We ran LAK on r2SCAN geometries on an In atom (neighbours O at 2.14, 2.16, 2.18, 2.19, 2.23 and 2.27 Å; nearest metal Zn at 3.08 Å; 6.01 Å from the defect) at an O vacancy (charge +1; the missing O was bonded to 2 In, 1 Ga and 1 Zn; nearest metals Zn at 2.2 Å, In at 2.3 Å, In at 2.3 Å, Ga at 2.5 Å and Zn at 3.3 Å) in non-crystalline InGaZnO4 (remark: not checked against measurements; a learned potential made the glass; the structure isn't a minimum in HSE06; it may ionize in a larger cell; the isotropic part lacks core polarization; this form is never the stable one in HSE06) and found that its isotropic ¹¹⁵In hyperfine coupling is 63.0 MHz, its principal ¹¹⁵In hyperfine value (smallest in size) is 61.9 MHz, its principal ¹¹⁵In hyperfine value (middle in size) is 61.9 MHz and its principal ¹¹⁵In hyperfine value (largest in size) is 65.3 MHz.